{"formula": "antipolar Pbca-Hf0.25Zr0.75O2 with 6.25% of the host cations replaced by cerium", "case": "stress-free, Zr23Hf7Ce2O64 SQS supercell, one configuration", "xc": "r²SCAN+rVV10", "remark": "not checked against measurements", "energy relative to the polar Pca21 phase [meV per formula unit]": -11.5}